Computed values

orthorhombic Cd4Se3Te in Pmm2 was studied in B3LYP, where its computed smallest direct band-gap energy Eg,dir equals 1.31 eV, its computed band-gap energy (incl. SOC) equals 1.15 eV, its theoretical density equals 5.29 g/cm3 and its energy above the convex hull of competing phases equals 10 meV/atom.

Within DFT-r2SCAN, the (1 3 0) surface of orthorhombic Ag3Ga8Na3 in Immm is found to have a specific surface energy of 0.7 J/m^2.

Within r2SCAN+rVV10, tetragonal bismuth oxychloride is found to have a maximum over directions of the lattice thermal conductivity (LTC) at room temperature using r²SCAN with a dispersion correction of 5.3 W m⁻¹ K⁻¹.

Within phonons alone in r2SCAN, at 300 K, hexagonal InPdSm in P-62m is found to have a r2SCAN electron mean free path at room temperature, including any spin-orbit correction of 3.7 nm and a resistivity due to phonon scattering at room temperature, calculated with the r2SCAN functional and any correction for spin-orbit interaction of 68.70 μΩ·cm.

tetragonal CaHf2Ir3 in P4/mmm was studied in OFR2, where its theoretical density equals 14.88 g/cm3 and its N(EF) equals 0.45 per eV per atom.

Within r2SCAN+rVV10, the (1 1 0) surface of orthorhombic In3Mg5 in Cmmm is found to have a specific surface energy of 0.8 J/m^2.

Within DFT-r2SCAN, chalcopyrite silver gallium telluride (remark: without LO-TO splitting) is found to have a highest phonon wavenumber at q = 0 (without LO–TO splitting) of 201 cm-1.

Within r2SCAN+rVV10, tetragonal CdMg3Te4 in P-4m2 is found to have a κph,a (300 K, r2SCAN BTE) of 6.60 W m⁻¹ K⁻¹, a κ_lat,b (300 K, BTE, r2SCAN) of 6.60 W m⁻¹ K⁻¹, a κL,c(300 K) from DFT (r2SCAN) + phonon BTE of 4.83 W m⁻¹ K⁻¹, a phonon MFP at 50% of cumulative κL at room temperature from the Boltzmann transport equation with r2SCAN of 122.8 nm, an average lattice thermal conductivity κL at room temperature without isotope scattering (Boltzmann transport equation, r2SCAN) of 6.16 W m⁻¹ K⁻¹ and a four-phonon scattering rate of heat-carrying phonons normalized to their total rate at room temperature (Boltzmann equation, r2SCAN functional) of 18.0 %.

Within DFT-r2SCAN, hexagonal Ag2NaZn3 in P6/mmm is found to have a net magnetization of 0.0 μB per atom.

Within the Boltzmann equation for a metal (on r2SCAN's electron-phonon coupling, with PBEsol's spin-orbit correction), orthorhombic B4MoTi3W2 in Amm2 is found to have a r2SCAN electron mean free path at room temperature, including any spin-orbit correction of 10.2 nm, a ρph(300 K) of 16.14 μΩ·cm, an electrical resistivity of a square nanowire 8 nm wide at room temperature (r2SCAN, with any SOC correction) of 16.8 μΩ·cm, a Drude momentum relaxation time of electrons at room temperature in r2SCAN, with any spin-orbit coupling correction included of 20.4 fs, a resistivity along the most resistive direction divided by that along the least resistive (r²SCAN, any spin-orbit correction included) of 2.65 and a phonon-limited resistivity at room temperature along the most conductive direction (r2SCAN, with any spin-orbit correction) of 9.50 μΩ·cm.

The (011) surface of AgCdAlTe3 in C222 was studied in DFT-r2SCAN, where its specific surface energy equals 0.3 J/m^2.

Within r2SCAN+rVV10, tetragonal AgCu2S4Sb in I-42m is found to have a phonon MFP at 50% of cumulative κL at room temperature from the Boltzmann transport equation with r2SCAN of 11.2 nm and a four-phonon scattering rate of heat-carrying phonons normalized to their total rate at room temperature (Boltzmann equation, r2SCAN functional) of 35.4 %.

Within PBEsol, with HSE06's band energies, hexagonal aluminum monoselenide in P63/mmc is found to have a μ(m*_DOS/m0)^(3/2) for holes of 90 cm2/V·s and an in-plane hole mobility (ab plane of a tetragonal, trigonal or hexagonal crystal) of 14 cm2/V·s.

orthorhombic Bi4S3Se3 in Pmc21 was studied in strained cells' stresses (r2SCAN+rVV10), where its longitudinal modulus used as AMSET input equals 58 GPa.

Within HSE06 without dispersion (on r2SCAN+rVV10's structures), rhombohedral GeInSe in R-3m (scheme: MBD-FI, parts: layers) is found to have a HSE06 interlayer binding energy without van der Waals correction of -1.1 meV/Å².

Within DFT-r2SCAN, hexagonal Pr3Sb5Ti in P63/mcm is found to have an E_f of -1.1 eV atom⁻¹.

Within DFT-r2SCAN, the (0 0 1) surface of monoclinic Mg2P3SbSi2 in C2 is found to have a specific surface energy of 0.8 J/m^2.

Within r2SCAN+U, monoclinic KNiO4Sb in Cm is found to have a net magnetization of 0.0 μB per atom.

Within DFT-r2SCAN, KTaB2O6 in Pmn21 is found to have an E_f of -2.8 eV atom⁻¹.

tetragonal CuGa3P2Se2 in P-4m2 was studied in r2SCAN+rVV10, where its theoretical density equals 4.91 g/cm3, its energy above the convex hull of competing phases equals 8 meV/atom and its atomisation energy per atom equals 3.74 eV atom⁻¹.

rhombohedral C3Ga2Ta5 in R-3m was studied in DFT-r2SCAN, where its bulk modulus B0 equals 230 GPa.

monoclinic AuBiO2 in C2/c was studied in Meep, on r2SCAN with the gap of HSE06, where its flat-lens zone efficiency at λ = 633 nm equals 47.2 %.

Within DFT-r2SCAN, the (20-21) surface of WC-type molybdenum phosphide is found to have a specific surface energy of 2.3 J/m^2.

rhombohedral AlNi3O6 in R3 was studied in r2SCAN, with independent particles, where its film extinction coefficient at 248 nm equals 1.41 and its film n at 248 nm equals 1.50.